With LAK on r2SCAN geometries, we obtain for a Ga atom (bonded to 4 O at 1.81 to 1.90 Å) (the higher in coupling of 2 such) in amorphous gallium-zinc oxide (5:1 Ga:Zn) (defect-free quenched configuration #7) (remark: such values missed their lab check; a learned potential made the glass) a ⁷¹Ga NMR quadrupolar coupling parameter C_Q of 18.7 MHz.